| Formula | Space group | System | Theory | Lattice constant a [Å] | Lattice constant b [Å] | Lattice constant c [Å] | Density [g/cm³] | Mean distance to the nearest neighbour [Å] | Shortest distance from Ru to its first shell of neighbours [Å] |
|---|---|---|---|---|---|---|---|---|---|
| Ge₂Ni₃Ru₃Si₂ | Cm, no. 8 | -0.5% (010) biaxial strain | r2SCAN | 12.34 | 3.857 | 6.887 | 8.278 | 2.356 | 2.392 |